First-principles data

| Crystal | Space group | System | Theory | Lowest optical phonon at the zone centre (negative if imaginary) [cm⁻¹] |
|---|---|---|---|---|
| Li3Zn | Fm-3m | - | PBEsol | 180.9 |
| GeSi8C | Imm2 | - | PBE | 75.44 |
| hexagonal Na<sub>3</sub>As | P6<sub>3</sub>/mmc | - | LDA | 62.29 |
| HfSiO | P4/nmm | - | PET-MAD-S 1.6 (machine-learned potential) | 111.9 |
| NbNi9Ga2 | P4/mmm | - | PET-OMat-S (machine-learned potential) | 101.1 |
| zinc-blende SiGe | - | +1% biaxial strain in (001), no Poisson relaxation | Tersoff (force field) | 433.4 |
| monoclinic InS | C2/m | - | revPBE+D3(BJ) | 49.55 |
| tetragonal RbPbI<sub>2</sub>Br | P4/mmm | at 2 gigapascals | PBEsol | -30.44 |